First-principles data

When solute Co atoms in WSi₂ (space group I4/mmm, no. 139) (chemical-potential range limited by precipitation of the pure elements or by vacancies forming spontaneously, without other compounds as competing phases) is calculated with RPBE on r²SCAN geometries (remark: the same calculation in r2SCAN missed its lab check; may not be converged with the cell's size; the lone guest isn't fully relaxed; this route is in doubt), the Q (V_W mechanism, equilibrium, W-rich, from the most stable site) is 8.94 eV, the equilibrium activation energy for diffusion by the Si vacancy mechanism, relative to its most stable site (W-rich limit) is 1.76 eV, the equilibrium activation energy for diffusion by the W vacancy mechanism, relative to its most stable site (Si-rich limit) is 7.86 eV and the Q (V_Si mechanism, equilibrium, Si-rich, from the most stable site) is 3.41 eV. We ran RPBE on r²SCAN geometries on dissolved Ru in WC (space group P-6m2) (rich limits set by the pure elements or spontaneous vacancies, ignoring other compounds) (remark: the same calculation in r2SCAN missed its lab check) and found that its Q (V_W mechanism, equilibrium, W-rich, from the most stable site) is 9.71 eV and its equilibrium activation energy for diffusion by the W vacancy mechanism, relative to its most stable site (C-rich limit) is 9.30 eV.